First-principles data

| Compound | Symmetry | Case | Method | Remark | Result |
|---|---|---|---|---|---|
| β-Si₃N₄(0001) (6.0 NH₂/nm², 6.0 NH/nm²) | - | N atom (in C4H12N2Si; bonded to 2 C and Si; N-C 1.45 Å, N-Si 1.71 Å) of the adsorbed product of the step N-SiH(NMe2)2* + H → N-SiH(NMe2)(NMeCH2)* + H2 (earlier: SiH(NMe2)3 binds at N-H and loses NMe2 as HNMe2), surface coverage 0.67 nm⁻² | HSE06 ΔSCF on r²SCAN+rVV10 geometries | its lab check passed, but had no case like this; the product may have lower forms | N 1s binding energy (referenced to the vacuum level of the adsorbate-free surface, calibrated to one measured line) 402.69 eV; N 1s CLS relative to the substrate component 2.26 eV |
| ZrHfO₄ | Pc, No. 7 | Mg_{Hf}-Y_{Zr} pair, polar orthorhombic phase, Hf and Zr in alternate (001) planes, charge -1, atom: Y with 8 O at 2.21 to 3.04 Å, part of the defect | PBEsol ΔSCF on r²SCAN geometries | such values missed their lab check, which had only other elements | Y 3d core-level shift with respect to Y_Hf in the -1 charge state 0.36 eV |